{"formula": "V_In–H complex near the a-HfO2/a-In2O3 interface", "case": "at a depth of 3.0 Å in amorphous In2O3 from interface 1", "xc": "HISS", "remark": "one site in one model; a metastable level in HSE06; includes a wider rearrangement of the stack; a broken-symmetry spin state; its depth differs with its charge; the same calculation in HSE06 missed its lab check", "E_t − E_v (+4/+3), a-In2O3 [eV]": 1.76, "E_t − E_v (+3/+2), a-In2O3 [eV]": 1.34}